Simulation summary

Compound & Symmetry & System & Theory & Remark & Result \\
\hline
Ga3P2As & C222 & neutral P vacancy (site 2 of 3), 24-atom cell, μi = μi(pure element) & PET-OMat-S+D3(BJ) (machine-learned potential) & - & ΔEf 3.16 eV \\
(100) FeCo3 surface & I4/mmm & 3.5-Å-thick slab & r²SCAN & - & E_surf 2.46 J/m² \\
MgAgBi & - & film, in (110) orientation,, thickness ~12 Å, Cu replacing the outermost Ag atoms & optB88-vdW & doubtful & work function 4.03 eV \\
Zr2TiGa2 & C2/m & Mo incorporated on the Ti sublattice, sublattice concentration 1/7 & GGA-PBEsol & - & electronic density of states near the Fermi level (within about 0.4 eV) 0.947 states/eV per atom \\
Ti2Ru6C & Fm-3m & - & GGA-PBEsol & - & electronic density of states near the Fermi level (within about 0.4 eV) 0.994 states/eV per atom \\
MnIr3 & Pm-3m & - & r²SCAN & - & electronic density of states near the Fermi level (within about 0.4 eV) 0.979 states/eV per atom; spin polarization near EF 55.60 %; largest atomic spin magnetic moment 3.303 μB \\
Ag6SnSb & P4/mmm & Cd incorporated on the Sn sublattice, sublattice concentration 1/4 & r2SCAN+SOC & doubtful & electronic density of states near the Fermi level (within about 0.4 eV) 0.288 states/eV per atom \\
RbLiSnF6 & P312 & - & r²SCAN & - & calculated band gap 6.58 eV \\
Ba3Se2Po & P-3m1 & (10-10) surface, 4.1 Å film & r²SCAN & - & ionization potential 3.63 eV \\
In2Ga2BAs5 & Cm & - & MACE-MPA-0 (machine-learned potential) & - & formation enthalpy -0.10 eV/atom \\
δ′-Ti2N & - & In incorporated on the Ti sublattice, sublattice concentration 1/20 & HSE & doubtful: it includes the strain energy of another functional's geometry & ΔE_sub 3.82 eV \\
MoSi2-type Ti2Pd & I4/mmm & Lu incorporated on the Ti sublattice, sublattice concentration 1/18 & HSE & - & ΔE_sub 0.72 eV \\
chalcopyrite ZnSiP2 & I-42d & - & MACE-MPA-0 (machine-learned potential) & - & volume 19.6 A^3/atom \\
Zr3N2 & R-3c & neutral Zr vacancy, 30-atom simulation cell, N-rich chemical potentials & r²SCAN & - & ΔEf 1.41 eV \\
TiW2Al5 & P4/mmm & neutral Ti vacancy, 32-atom cell, μi = μi(pure element) & HSE & doubtful: it includes the strain energy of another functional's geometry & ΔEf 1.30 eV \\
(100) orthorhombic perovskite LuCoO3 surface & - & 8.1-Å-thick slab & HSE & - & calculated band gap 2.69 eV \\
(100) AlZrTaO6 surface & P42nm & 4.7-Å-thick slab & MS0 & - & electron affinity χ 3.72 eV \\
YHBrI & - & neutral H vacancy in a sheet, 36-atom host supercell & HSE & doubtful & electron affinity χ 3.03 eV \\
Mn2ZnC & P63/mmc & - & DFT-LDA & - & electronic density of states near the Fermi level (within about 0.4 eV) 0.788 states/eV per atom; spin polarization near EF 16.91 %; largest atomic spin magnetic moment 1.774 μB \\
Co2Pt6Cu5Ni3 & C2 & - & GGA-PBEsol & doubtful: it relaxed to a cell whose proportions differ from the given one's by over 8% & net magnetization 0.40 Bohr magnetons per atom \\
CuZrF6 & C2/m & - & mBEEF & - & largest atomic spin magnetic moment 0.830 μB \\
Cu2CoSnS4 & I-42m & Mn substituting for Cu, 1 in 8 & GGA-PBEsol & - & ΔE_sub 0.13 eV \\
KHBr2 & I4/mcm & - & PET-MAD-S 1.6 (machine-learned potential) & - & volume 27.7 A^3/atom \\
(10-10) YbZnPb surface & P63mc & 4.1-Å-thick slab & r²SCAN & - & work function 3.65 eV \\
FePd5Sb & P4/mmm & - & GGA-PBEsol & - & a-axis lattice constant 3.914 Å; lattice parameter c 7.317 Å \\
(100) HgTl4S2 surface & P-1 & 7.8-Å-thick slab & vdW-DF-C09 & - & electron affinity χ 3.38 eV \\
ScZr2Al & P4/mmm & neutral Zr vacancy, 32-atom cell, from the pure elements & GGA-PBEsol & - & ΔEf 2.08 eV \\
SrYAuSe3 & - & film, in (010) orientation,, slab thickness of about 8 Å, indexed in the ordered cell, Se atoms nearest the surface replaced with S & HSE & - & calculated band gap 2.86 eV \\
CoIn4 & Pm-3m & - & rVV10 & - & formation enthalpy 0.07 eV/atom \\
Ta6AlGe & Pm-3 & Si substituting for Al, 1 in 4 & DFT-LDA & - & electronic density of states near the Fermi level (within about 0.4 eV) 1.036 states/eV per atom \\
Ti3MoNi4Si4 & Pm & neutral Ti vacancy (site 2 of 3), 24-atom cell, from the pure elements & r²SCAN & - & ΔEf 3.21 eV \\
Ba4Ru3O10 & Cmce & - & GGA-PBEsol & doubtful & G_Hill 44.91 GPa; isotropic Young's modulus in the Voigt–Reuss–Hill (VRH) scheme 119.0 GPa; νH 0.325 \\